compound  symmetry  case  theory  remark  result
Cl diffusion in bulk Ru  -  -  PBEsol  the same calculation in r2SCAN missed its lab check  energy of the substitutional Cl above the most stable state of Cl there 0.00 eV; energy of the pair of substitutional Cl and a vacancy on Ru sites above the most stable state of Cl there 1.57 eV; energy of the Cl interstitial or interstitialcy above the most stable state of Cl there 3.12 eV
H loss from CoH(PF3)4* to give Co(PF3)4* and H* on the Si-terminated (111) facet of CoSi2 already carrying 6.1 Si adatoms per nm²  -  cell cross-section 1.49 nm^2  optB88-vdW//rev-vdW-DF2  this method puts whole depositions too far uphill; the surface itself rearranges  reaction energy (each species adsorbed separately) -1.00 eV
wurtzite GaN  P6_3mc, no. 186  Mg_{Ga}-Mn_{Ga} complex, charge 0, spin 3/2, about Cs symmetry, nucleus: Mg with 4 N at 2.02 to 2.12 Å, part of the defect, 3.18 Å from the atom with the most spin  PBEsol on HSE06 geometries  -  quadrupole coupling eQVzz/h of ²⁵Mg 7.11 MHz; net spin on the atom (in its Voronoi cell) 0.005 electrons
gaseous InF3(py)  -  name: trifluoro(pyridine)indium  G0W0@ωB97X-D3(BJ)//ωB97X-D3(BJ)  not checked against measurements  binding energy of occupied level 20 (counted from the highest, with levels of like energy grouped) 30.9 eV; binding energy of occupied level 21 (counted from the highest, with levels of like energy grouped) 34.2 eV
bare W(110) surface  -  reaction Cl* + AlMe2* → AlMe2Cl (ligand's removal by a reducing agent's fragment; following AlMe2Cl → AlMe2* + Cl*; the grafted Al is bonded to four W of the surface), periodic surface cell, 1.13 nm²  r2SCAN+rVV10  the starting surface has a lower form  zero-point correction to the activation barrier -0.01 eV; zero-point correction to the reaction energy (to the separated products) -0.01 eV
first intermediate in the aqueous cleavage of the Si-O bond of Si(CH2OH)(OH)2-OSiH3 (a cluster model of a low-k film or a silane's monolayer) by HF  -  3 further explicit waters, etchant at 1 mol/L, associative path; at this point: adduct  ωB97M-V/SMD//B3LYP-D4  -  Si-O Wiberg bond order (bond to the leaving group) 0.53; intrinsic atomic orbital charge on the central Si 1.79 e; intrinsic atomic orbital charge on the leaving O -1.02 e; Si-F Wiberg bond order (new bond) 0.43
amorphous indium gallium zinc oxide with an atomic ratio of In:Ga:Zn = 2:3:1  -  O atom (bonded to 2 Ga and 1 Zn; 3.10 Å from the defect) at an O vacancy with one H 3.0 Å away (charge -1; as H on metal; the missing O was bonded to 2 Ga and 1 Zn; the metals nearest to the vacant site are Zn at 1.8 Å, In at 2.0 Å, In at 2.5 Å, Ga at 3.3 Å and Ga at 3.5 Å)  HSE06 on r2SCAN geometries  such values missed their lab check; a learned potential made the glass; metals trap two of the electrons, and in HSE06 such forms are almost never as stable as charge +1; includes a lasting rearrangement of the glass  quadrupole coupling C_Q of ¹⁷O 5.62 MHz
amorphous indium gallium zinc oxide with an atomic ratio of In:Ga:Zn = 2:1:2  -  In atom (bonded to 5 O; 3.23 Å from the defect) at interstitial H (charge -1; as H on metal; nearest metals Zn at 1.7 Å, Zn at 1.7 Å, In at 3.2 Å, In at 3.2 Å and Zn at 3.5 Å)  r2SCAN  not checked against measurements; a learned potential made the glass; usually not the lowest form at this charge; without the cell's charged background, about 0.2 eV higher per unit of positive charge; with the core hole its sign may differ  initial-state In 1s binding-energy shift (relative to its element's mean in the defect-free film) 0.21 eV; initial-state In 1s binding-energy shift (relative to the same atom without the defect) 0.11 eV
wurtzite AlN(0001) film sandwiched between two Pt(111) electrodes under short-circuit boundary conditions  -  8 cation planes thick, fcc Pt strained to fit the film, abrupt single-domain model, with 1 N added for each outermost cation at its top interface, at the bottom electrode  TASK on r2SCAN+rVV10 geometries  the same calculation in r2SCAN+rVV10 missed its lab check; an electrode reconstructed; includes any change in the interface's bonding  change in the electron barrier on polarization switching (pointing away from the electrode minus toward it) -0.13 eV
the aqueous oxidation of the Si-Sn bond of SiH2(OH)-SnH3 (a cluster model of SiGeSn) by H2O2  -  3 further explicit waters, etchant at 1 mol/L, an alternative to the lowest path found, multistep oxidation  ωB97M-V/C-PCM//B3LYP-D4  this method missed its lab check  Gibbs energy barrier at 25 °C (largest rise from the reactants or any minimum reached first) 83.4 kJ/mol
silver in place of an nickel atom in amorphous Ni60Nb40  -  mean of the per-site values  r2SCAN  not checked against measurements; a learned potential made the glass; only 2 sites gave a value  substitution energy (against bulk Ag and bulk Ni) 1.63 eV
monoclinic HfO2  P2_1/c, no. 14  N_{O}-N_{O} complex, on O bonded to 4 Hf at 2.20 Å on average and O bonded to 4 Hf at 2.20 Å on average, magnetization 0 μB per cell at charge 0 and 1 μB per cell at charge -1, not the lowest-energy form at charge 0  HISS  one charge is never the lowest (negative U); a lower electronic state was found; the host also self-traps holes; such values missed their lab check  vertical emission energy if radiative (hole capture at charge -1) 0.72 eV
additional Au atom in F-doped silica glass (SiOF) with 7% F  -  most stable site in each amorphous cell, cell-averaged  r2SCAN  not checked against measurements; the glass is a bond-switching model; charge or spin leaves the guest in some cells; an electronic state is unsure; inside a band  transition level above valence band (+3/+2) -1.69 eV
amorphous indium-zinc oxide (5:1 In:Zn)  -  Zn atom (bonded to 4 O; 3.05 Å from the defect) at an O vacancy (charge +2; the missing O was bonded to 3 In; nearest metals In at 2.1 Å, In at 2.1 Å, In at 2.7 Å, Zn at 3.0 Å and In at 3.8 Å)  HSE06 on r2SCAN geometries  such values missed their lab check; a learned potential made the glass  quadrupole coupling C_Q of ⁶⁷Zn -23.9 MHz
α-cristobalite SiO2(101) surface with 4.9 single silanol groups per nm²  -  band of the bend of OH bonded to Ru and Si (one mode per cell) at the reacting site before the step O-Ru(EtCp)* + N2H4 → O-Ru(NHNH2)* + EtCpH (earlier: Ru(EtCp)(dmpd) binds at O-H and loses dmpd as Hdmpd; dmpd = 2,4-dimethylpentadienyl), supercell cross-section 1.6 nm²  r2SCAN+rVV10  not checked against measurements  infrared intensity (per cell, field normal to the surface) 8.7 km/mol
TaAl3  I4/mmm, no. 139  D0₂₂-type, [110] shear on (001), only the resolved shear stress nonzero  r2SCAN  -  true shear stress (at 1.4% shear strain) 1.64 GPa; true shear stress (at 3.5% shear strain) 4.08 GPa; true shear stress (at 7% shear strain) 7.99 GPa; true shear stress (at 10.5% shear strain) 11.6 GPa; true shear stress (at 14% shear strain) 14.7 GPa; true shear stress (at 17.5% shear strain) 16.8 GPa